Computed values

Calculations on CsLiCu2Br4 in I222 (+1% uniaxial strain along [100]) with DD-RSH-CAM (remark: doubtful: the differences between the cells may be largely numerical noise or rounding) yield a calculated lowest direct band-gap energy E_dir of 6.508 eV.